NbMnF6 (space group P-1) | r²SCAN+U | hydrostatic pressure coefficient of the energy gap 0.1 meV/GPa | calculated volume deformation potential of the band gap a_V 0.00 eV | calculated slope of the minimum direct gap vs. ln(V/V_0) -0.04 eV | log-log slope of magnetic moment versus volume 0.00 | bulk modulus B 8.9 GPa
Ba2BN2Cl (space group I4132) | r²SCAN | hydrostatic pressure coefficient of the energy gap 48.1 meV/GPa | calculated volume deformation potential of the band gap a_V -2.42 eV | calculated slope of the minimum direct gap vs. ln(V/V_0) -2.51 eV | bulk modulus B 50.3 GPa
Sr2Ir3AgGe4 (space group P-4m2) | r²SCAN | imaginary part of the interband dielectric function at 3 eV 6.1 | imaginary part of the interband dielectric function at 5 eV 5.9
AlSc3C4 (space group Immm) | r²SCAN | imaginary part of the interband dielectric function at 3 eV 8.4 | imaginary part of the interband dielectric function at 5 eV 7.8
LiAlSi2O6 (space group P21/c) | r²SCAN | aluminum 3p occupation number per atom 0.7 | aluminum 3p band centre (filled states only, valence band top at zero) -4.17 eV | silicon 3p occupation number per atom 0.9 | silicon 3p band centre (filled states only, valence band top at zero) -4.59 eV | oxygen 2p occupation number per atom 5.2 | oxygen 2p band centre (filled states only, valence band top at zero) -2.76 eV
Zn2PdY8 (space group C2/m) | r²SCAN | Zn quadrupolar coupling magnitude 12.2 MHz | highest nuclear quadrupole resonance frequency of zinc 3.56 MHz
AuIr2Ba6 (space group P-31m) | r²SCAN | ΔH_f -0.34 eV/atom
Mn2CoO6 (space group Cmce) | r²SCAN+U+rVV10 | magnetic moment 0.78 Bohr magnetons per atom